| Formula | Space group | Theory | Result |
|---|---|---|---|
| HgTlRbBr4 | P21/m, #11 | r2SCAN+rVV10 | volume 34.8 Å³ per atom |
| SnPbAg2Cl6 | R3, #146 | r2SCAN+rVV10 | electron density of states mass 8.1 m_e; effective density of conduction states at 300 K 5.8e+20 per cm³; distance to the next conduction band 0.08 eV; hole mass 2.5 m_e; hole density of states mass 8.6 m_e; effective density of valence states at 300 K 6.3e+20 per cm³ |
| WIn2O6 | P42/mnm, #136 | DFT (r2SCAN) | mean Bader charge (In) 2.05 e; mean Bader charge (W) 3.21 e; mean Bader charge (O) -1.22 e |
| Sn3Lu5O | I4/mcm, #140 | DFT (r2SCAN) | net spin moment (with spin-orbit coupling) 1.00 μB per formula unit |
| Al3CrHf2 | R-3m, #166 | DFT (r2SCAN) | quadrupole coupling size (Cr) 10.2 MHz; highest NQR line (Cr) 5.08 MHz; field gradient Vzz (Al) -1.60 ×10²¹ V/m²; field gradient's asymmetry (Al) 0.09; quadrupole coupling size (Al) 5.66 MHz; highest NQR line (Al) 1.70 MHz |
| WTaTi2 | Imma, #74 | DFT (r2SCAN) | mean Bader charge (Ti) 0.81 e; mean Bader charge (Ta) -0.29 e; mean Bader charge (W) -1.33 e |
| Ta7Mo | C2/m | DFT (r2SCAN) | absorption of a small sphere in water (400 to 700 nm) 15 μm²/μm³; absorption of a small sphere in water (700 to 1350 nm) 5.0 μm²/μm³ |
| MnNa6Te4 | P63mc, #186 | r2SCAN+rVV10 | bulk over shear modulus 2.64; longitudinal sound speed 3.09 km/s; transverse sound speed 1.55 km/s; mean sound speed 1.74 km/s; Debye temperature 166 K; minimum lattice thermal conductivity 0.36 W/(m K) |
| β-Rb2CO3 | Pnma, #62 | r2SCAN shifted to the HSE06 gap | refractive index at 589 nm (along a) 1.49; refractive index at 589 nm (along b) 1.58; refractive index at 589 nm (along c) 1.57 |
| Ga3Cu2La2 | Cmcm, #63 | DFT (r2SCAN) | electrons per atom (filled shells, La 5d) 2.2; band centre from the Fermi level (filled shells, La 5d) -2.05 eV; electrons per atom (filled shells, La 4f) 0.1; band centre from the Fermi level (filled shells, La 4f) -1.39 eV; electrons per atom (filled shells, Cu 3d) 9.7; band centre from the Fermi level (filled shells, Cu 3d) -2.89 eV |
| Ga2AgSr | Cmcm, #63 | DFT (r2SCAN) | interband ε2 (3 eV) 10; interband ε2 (5 eV) 4.9 |
| Ge3AsP2 | C2/m, #12 | r2SCAN+SOC | r2SCAN gap with the coupling 0.76 eV |
| CdPbRb2Cl6 | Fm-3m, #225 | r2SCAN+rVV10 | formation energy -1.77 eV per atom |
| Rh3Ge | I4/mcm | DFT (r2SCAN) | permittivity at 633 nm (ε1) -4.9; permittivity at 633 nm (ε2) 36 |
| AlZn3Ag | Cm, #8 | DFT (r2SCAN) | bulk modulus 94 GPa |
| RhRu5 | Cm, #8 | DFT (r2SCAN) | elastic constant (C44) 187 GPa; elastic constant (C55) 206 GPa; elastic constant (C66) 177 GPa; elastic constant (C15) -37.8 GPa; elastic constant (C25) 4.9 GPa; elastic constant (C35) 5.7 GPa |